Simulation summary

r²SCAN predicts that NZP-type KZr2(AsO4)3 has a band center of the strongest IR absorption of 817 cm⁻¹, an infrared intensity IIR of the strongest IR-active phonon of 7450 km/mol, a total IR intensity of 18095 km/mol and a largest ωLO among the polar modes of 1020 cm⁻¹.
r²SCAN+rVV10 and r²SCAN gives magnesium beryllium telluride (MgBeTe2) (space group Pmn21, no. 31) a band center of the strongest IR absorption of 382 cm⁻¹, an infrared intensity IIR of the strongest IR-active phonon of 366 km/mol, a total IR intensity of 1441 km/mol and a largest ωLO among the polar modes of 475 cm⁻¹.
r²SCAN gives the Zr-Au-In compound ZrAuIn (space group F-43m, no. 216) a band center of the strongest IR absorption of 175 cm⁻¹, an infrared intensity IIR of the strongest IR-active phonon of 297 km/mol, a total IR intensity of 345 km/mol and a largest ωLO among the polar modes of 185 cm⁻¹.
r²SCAN+rVV10 and r²SCAN gives InSbS (space group Cm, no. 8) a band center of the strongest IR absorption of 230 cm⁻¹, an infrared intensity IIR of the strongest IR-active phonon of 235 km/mol, a total IR intensity of 1055 km/mol and a largest ωLO among the polar modes of 322 cm⁻¹.
r²SCAN and HSE06 gives RuO(SO4) (space group C2/c, no. 15) a band center of the strongest IR absorption of 615 cm⁻¹, an infrared intensity IIR of the strongest IR-active phonon of 9919 km/mol, a total IR intensity of 21472 km/mol and a largest ωLO among the polar modes of 1210 cm⁻¹.
r²SCAN gives Na2B2Se7 (space group C2/c) a band center of the strongest IR absorption of 553 cm⁻¹, an infrared intensity IIR of the strongest IR-active phonon of 368 km/mol, a total IR intensity of 1397 km/mol and a largest ωLO among the polar modes of 679 cm⁻¹.
r²SCAN predicts that CdZnSeS (space group R3m, no. 160) has a band center of the strongest IR absorption of 218 cm⁻¹, an infrared intensity IIR of the strongest IR-active phonon of 359 km/mol, a total IR intensity of 945 km/mol and a largest ωLO among the polar modes of 303 cm⁻¹.
r²SCAN+rVV10 and HSE06 gives C9H11MnN9O2 (space group C2/c, no. 15) a band center of the strongest IR absorption of 3249 cm⁻¹, an infrared intensity IIR of the strongest IR-active phonon of 3784 km/mol, a total IR intensity of 11810 km/mol and a largest ωLO among the polar modes of 3275 cm⁻¹.